Computed values

Task: estimate the r2SCAN result for MgCrIn5 in P4/mmm.
Answer: on-site magnetic moment m_Mg -0.05 μB and on-site magnetic moment m_Cr 3.70 μB

Task: estimate the r2SCAN result for Cs2InF6 in P63mc.
Answer: on-site magnetic moment m_In 0.06 μB